Computed values

With r²SCAN+rVV10, we obtain for ZrSbSe$_4$ [C2/m] a single-crystal elastic constant C46 of -2.5 GPa. Calculations on C$_7$H$_{15}$NaO$_7$Te [P2$_1$] with r²SCAN+rVV10 yield a single-crystal elastic constant C44 of 12.1 GPa, a single-crystal elastic constant C55 of 8.5 GPa, a single-crystal elastic constant C66 of 11.2 GPa, a single-crystal elastic constant C15 of -1.2 GPa, a single-crystal elastic constant C25 of 2.3 GPa and a single-crystal elastic constant C35 of -0.7 GPa. Calculations on Li$_2$(BF$_4$)F [I4$_1$/amd] with r2SCAN meta-GGA yield a single-crystal elastic constant C11 of 91.8 GPa, a single-crystal elastic constant C12 of 25.1 GPa, a single-crystal elastic constant C13 of 36.2 GPa, a single-crystal elastic constant C33 of 98.9 GPa, a single-crystal elastic constant C44 of 32.3 GPa and a single-crystal elastic constant C66 of 24.0 GPa. With r²SCAN+rVV10, we obtain for (C$_4$H$_8$N$_{10}$)Cl$_2$·2H$_2$O [P$\bar{1}$] a single-crystal elastic constant C11 of 31.4 GPa, a single-crystal elastic constant C12 of 19.0 GPa, a single-crystal elastic constant C13 of 8.4 GPa, a single-crystal elastic constant C22 of 23.3 GPa, a single-crystal elastic constant C23 of 6.5 GPa and a single-crystal elastic constant C33 of 66.0 GPa.